Task: estimate the r2SCAN result for NaTi2(AsO4)3 (R-3c).
Answer: volume 14.1 Å³/atom

Task: estimate the PBEsol result for Al2GaPd2 (P-3m1).
Answer: volume 15.8 Å³/atom

Task: estimate the r²SCAN+rVV10 result for YP3 (R-3m).
Answer: volume 21.6 Å³/atom

Task: estimate the PBEsol result for BaB2C5 (C2).
Answer: volume 13.1 Å³/atom